Computed values

With r²SCAN+rVV10, we obtain for the (100) surface plane of Ba-Pd-In-Al compound BaPd₂InAl (space group No. 129) (6.8 Å slab) an electron work function of 3.49 eV. Calculations on Ge₄S₂SeTe (010) (space group No. 11) (7.8 Å slab) with PBEsol yield a surface energy of 0.25 J/m2.